- zinc-blende GaAs (F-43m, #216), complex formed by a S atom occupying an As lattice site and a H interstitial, charge 0, C3v symmetry, local vibrational mode: the 3rd highest of 4, 2-fold degenerate: DFT-r2SCAN (remark: may lie within the host's longitudinal optical band) harmonic wavenumber 297 cm-1, harmonic wavenumber (64-site cell, one k-point) 301 cm-1, harmonic wavenumber (³⁴S in place of ³²S at the defect's S) 294 cm-1
- alpha-Al2O3 (R-3c, #167), complex formed by a La atom occupying an Al lattice site and a Cu interstitial, charge 0, spin 1/2, about C1 symmetry, nucleus: O with 3 Al at 1.77 to 1.87 Å and 1 La at 2.18 Å, 2.38 Å from the atom with the most spin: PBEsol on HSE06 geometries (remark: this charge is never the stable one) isotropic ¹⁷O hyperfine coupling a -82.5 MHz, axial ¹⁷O hyperfine coupling b (A∥ = a + 2b) -9.03 MHz, quadrupole coupling eQVzz/h of ¹⁷O 3.39 MHz, net spin on the atom (in its Voronoi cell) 0.072 electrons
- gas-phase proton-transfer reaction Al(OH)Cl2 + H2O → Al(OH)2Cl + HCl: collision-limit rate theory on r2SCAN-D4//ωB97X-D3(BJ) (remark: the same calculation in ωB97M-V missed its lab check on rates; no saddle was found, and the real rate may be far lower) log10 of an upper bound on the rate constant in cm³ molecule⁻¹ s⁻¹ (100 °C, high-pressure limit) -12.2, log10 of an upper bound on the rate constant in cm³ molecule⁻¹ s⁻¹ (200 °C, high-pressure limit) -11.6, log10 of an upper bound on the rate constant in cm³ molecule⁻¹ s⁻¹ (300 °C, high-pressure limit) -11.2, log10 of an upper bound on the rate constant in cm³ molecule⁻¹ s⁻¹ (400 °C, high-pressure limit) -10.9
- Ge(111) with one H on each top Ge atom, etch step (*Ge)3GeBr + HF(g) → (*Ge)2GeBrF + *GeH (HF breaking the Ge-Ge back bond), 1.25 nm² cell: HSE06-D3(BJ)//r2SCAN+rVV10 (remark: not checked against measurements) adsorption energy before reaction (negative if bound) -0.27 eV, reaction energy (from the separated reactants to the product) 0.81 eV
- reaction chd* → cyclo[CH2CHCHCHCHCH]* + H* on Mo/Si-terminated tetragonal MoSi2(110), chd: 1,3-cyclohexadiene: harmonic transition-state theory on r2SCAN+rVV10//rev-vdW-DF2 (remark: the same calculation in rev-vdW-DF2 missed its lab check on barriers; the barrier may be too low, as DFT didn't follow the whole path) log10 of the forward rate constant in s⁻¹ (200 °C) 1.6, log10 of the forward rate constant in s⁻¹ (300 °C) 3.7, log10 of the forward rate constant in s⁻¹ (400 °C) 5.1, log10 of the backward rate constant in s⁻¹ (300 °C, per site at unit coverages) 6.3, log10 of the reaction probability per collision from the gas (300 °C) 0.0
- pristine (010) facet of β-phase Ga2O3, O atom (bonded to C, and to Ga of the surface; O-C 1.25 Å, O-surface Ga 1.98 Å) of intact adsorbed Mo(CO)6, coverage 0.73 per nm²: PBEsol ΔSCF on r2SCAN+rVV10 geometries (remark: its lab check passed, but had no case like this; the surface is metastable, as it has a lower form) core-level O 1s binding energy (from the vacuum level of the adsorbate-free surface, calibrated to one measured line) 538.16 eV, core-level O 1s binding-energy shift (relative to the substrate's own line) 1.74 eV
- ZnTe (F-43m, #216), Si atom occupying a Te lattice site, charge -2, no free-carrier scattering, 1e20 defects/cm³, 300 K, relaxation-time approximation: r2SCAN + T-matrix and Boltzmann transport (remark: this method missed its lab check on dopants that give free carriers; the defect's scattering is probably a little low; the change in the bonds probably reaches beyond the atoms calculated) phonon frequency (below which 50% of the heat is carried) 0.91 THz, phonon mean free path (below which 50% of the heat is carried) 430 nm
- amorphous InGaZnO4 surface with 6.9 OH groups per nm², band of the symmetric C-H stretch of CH2 bonded to C and N (2 modes per cell) at the reacting site before the step O-SiH2(NEt2)* + H2O → O-SiH2(OH)* + HNEt2 (earlier: SiH2(NEt2)2 binds at O-H and loses NEt2 as HNEt2), 1.2 nm² cell: DFT-PBEsol (remark: such values missed their lab check in r2SCAN+rVV10; one small patch, and a learned potential made the glass) harmonic wavenumber (intensity-weighted mean) 2916 cm-1
- Pb2ZrTiO6 (R3m, #160), Co atom occupying a Zr lattice site: DFT-HSE06 (remark: this charge state isn't settled) distance from the Co atom to its nearest neighbour, O (charge +4) 1.79 Å, displacement of the Co atom from the lattice site (charge +4) 0.22 Å, distance from the Co atom to its nearest neighbour, O (charge -1) 1.86 Å, displacement of the Co atom from the lattice site (charge -1) 0.13 Å, distance from the Co atom to its nearest neighbour, O (charge -2) 2.03 Å, displacement of the Co atom from the lattice site (charge -2) 0.11 Å
- hydroxylated (101) face of α-cristobalite SiO2 with 4.9 OH nm⁻² present as single silanols, gain peak (mostly the O-H stretch of OH bonded to Ru and Si) in the infrared difference spectrum (after less before, reacting groups only, field normal to the surface, 20 cm-1 line width) of the step O-Ru(C5H5)* + H2O → O-Ru(OH)* + CpH (earlier: RuCp2 binds at O-H and loses Cp as CpH), 1.6 nm² cell: r2SCAN+rVV10 (remark: not checked against measurements; the product may have lower forms) infrared intensity gained (per cell, as that of one line of the same height) 32 km/mol
- unmodified NiAl (110) surface, ordered monolayer of the thiol C12H10S (R-SH → RS* + ½ H2, R = biphenyl-4-yl), 3.46 molecules per nm², 2 per cell: rev-vdW-DF2 (remark: this kind of calculation missed its lab check; such changes were mostly too negative) change in work function on coating -1.20 eV
- transformation of CH3C(O)OOH plus SiH2(CH3)2 into CH3COOH plus SiH(OH)(CH3)2 under aqueous conditions, undissociated molecules at 1 mol/L in pure water, no explicit solvent: r2SCAN-D4/SMD//B3LYP-D4 (remark: checked against only a few measurements) Gibbs energy of reaction at 25 °C -420.7 kJ/mol